A Sn(Fe) center in FeAl₆ (Cmcm) (16.7% Sn substitution) was studied in SCAN+rVV10, where its electronic DOS in a window of about ±0.4 eV centered on the Fermi energy equals 0.407 states/eV per atom.

Within DFT (r2SCAN), Au substituting for Cu in WPt6Cu (P4/mmm) (1 in 4) is found to have an electronic DOS in a window of about ±0.4 eV centered on the Fermi energy of 0.679 states/eV per atom.

Within DFT (PBEsol), a v(Ir) (q = 0) center in IrNiCu₂Al₄ (Cmm2) (cell size N_atoms = 32) is found to have an electronic DOS in a window of about ±0.4 eV centered on the Fermi energy of 0.309 states/eV per atom.

Within DFT (r2SCAN), a W(Mo) center in Hf₂MoZn₂ (Cmmm) (substituted fraction x = 1/7) is found to have an electronic DOS in a window of about ±0.4 eV centered on the Fermi energy of 0.699 states/eV per atom.

Within DFT (PBEsol), In substituting for Nb in NbAu2 (P6/mmm) (1 in 9) is found to have an electronic DOS in a window of about ±0.4 eV centered on the Fermi energy of 0.445 states/eV per atom.

I substituting for S in PdBiS (P213) (1 in 8) was studied in DFT (r2SCAN), where its electronic DOS in a window of about ±0.4 eV centered on the Fermi energy equals 0.327 states/eV per atom.

Within BEEF-vdW, a (100)-oriented surface of Y₃CuO (Cmcm) (7.1 Å slab) is found to have an electronic DOS in a window of about ±0.4 eV centered on the Fermi energy of 0.903 states/eV per atom.

Pt3CuAl6 (P3m1) was studied in HISS, where its electronic DOS in a window of about ±0.4 eV centered on the Fermi energy equals 0.146 states/eV per atom.

Within DFT (LDA), a Rh(Hf) (q = 0) center in Hf₃Rh₂Al₃ (P-62m) (cell size N_atoms = 24) is found to have an electronic DOS in a window of about ±0.4 eV centered on the Fermi energy of 0.546 states/eV per atom.

An O(F) center in ordered Hf₀.₅Ti₀.₅F₃ (Fm-3m) (16.7% O substitution) was studied in OFR2, where its electronic DOS in a window of about ±0.4 eV centered on the Fermi energy equals 0.107 states/eV per atom, its spin polarisation near the Fermi level equals 96.64 %, its net spin magnetization integrated over the cell equals 1 μ_B and its maximum local spin moment equals 0.896 μ_B.

Within r2SCAN+SOC, CeFe₂P₂ (I4/mmm) is found to have an electronic DOS in a window of about ±0.4 eV centered on the Fermi energy of 1.055 states/eV per atom.

Within hybrid DFT (HSE06), an Al(Mg) (q = 0) center in MgZr₂Al (P4/mmm) (cell size N_atoms = 36) is found to have an electronic DOS in a window of about ±0.4 eV centered on the Fermi energy of 0.598 states/eV per atom.

Within N12, YZr₂Ni₉ (R-3m) is found to have an electronic DOS in a window of about ±0.4 eV centered on the Fermi energy of 0.972 states/eV per atom.

Within HSE12s, a v(Ni) (q = 0) center (site 3 of 3) in PtNi₆AgAl₈ (Cmmm) (cell size N_atoms = 32) is found to have an electronic DOS in a window of about ±0.4 eV centered on the Fermi energy of 0.269 states/eV per atom.

Within r2SCAN+SOC, a v(Ta) (q = 0) center in ordered TaW₄.₅Mo₀.₅ (I4/mmm) (cell size N_atoms = 24) is found to have an electronic DOS in a window of about ±0.4 eV centered on the Fermi energy of 0.482 states/eV per atom.

Within vdW-DF-cx, LaCr₆S₈ (R-3) is found to have an electronic DOS in a window of about ±0.4 eV centered on the Fermi energy of 0.452 states/eV per atom.

Sr₂AgPdNi₂Au₆ (C2) was studied in DFT (PBEsol) (remark: doubtful), where its electronic DOS in a window of about ±0.4 eV centered on the Fermi energy equals 0.470 states/eV per atom and its ΔE_mix vs. P-6m2 Sr₂AgPdAu₈ and P-6m2 Sr₂AgPdNi₈ equals -17.67 meV atom⁻¹.

Y4Au3Zn (P4/mmm) was studied in r2SCAN+SOC, where its electronic DOS in a window of about ±0.4 eV centered on the Fermi energy equals 0.597 states/eV per atom.

Within DFT (r2SCAN), vanadium at the Zr position (6-fold site) in Zr₃W₃Al₂C₄ (P-3m1) (substituted fraction x = 1/12) is found to have an electronic DOS in a window of about ±0.4 eV centered on the Fermi energy of 0.368 states/eV per atom.

Within r2SCAN+D3(BJ)-ATM, a Te(S) center (6-fold site) in Nb₃S₄ (P6₃/m) (substituted fraction x = 1/16) is found to have an electronic DOS in a window of about ±0.4 eV centered on the Fermi energy of 0.413 states/eV per atom.

Zr6InAl (Pm-3) was studied in PBEsol+D3(BJ), where its electronic DOS in a window of about ±0.4 eV centered on the Fermi energy equals 1.067 states/eV per atom.

An Y(Hf) center in HfCrSi (Pnma) (substituted fraction x = 1/8) was studied in DFT (LDA), where its electronic DOS in a window of about ±0.4 eV centered on the Fermi energy equals 0.693 states/eV per atom.

Ta₃TiC₂Sn₂ (P3m1) was studied in DFT (LDA), where its electronic DOS in a window of about ±0.4 eV centered on the Fermi energy equals 0.487 states/eV per atom.

Within BEEF-vdW, a v(Mg) (q = 0) center in MgScPd₆ (P4/mmm) (cell size N_atoms = 32) is found to have an electronic DOS in a window of about ±0.4 eV centered on the Fermi energy of 0.846 states/eV per atom.